First-principles data

Within r²SCAN+rVV10, Mo(CO)6 adsorbed on a full inhibitor layer of butylamine (bound by BuNH2 → C4H11N*; 1.7 per nm²) on a-Si3N4 with 4.3 NH2/nm² and 4.3 NH/nm² (surface cell area 1.16 nm²) (remark: one patch of a glass that a learned potential made; the slab has a lower form) is found to have a shortest distance from the molecule's O to the surface's H of 2.45 Å, a height of the precursor's Mo above the undisturbed layer's top heavy atom of 0.8 Å and a net Bader charge of the adsorbed molecule of -0.05 e.